orthorhombic Hf₂Si₃C₅ (No. 44) was studied in HSE, where its calculated bandgap equals 0.00 eV.

trigonal In₄Ga₂N₃As₃ (No. 156) was studied in r²SCAN, where its theoretical density equals 6.045 g/cm³, its mean nearest-neighbour distance equals 2.213 Å, its unit cell dimension a equals 3.795 Å, its c equals 19.07 Å and its average N-site bond length (4 nearest neighbors) equals 2.198 Å.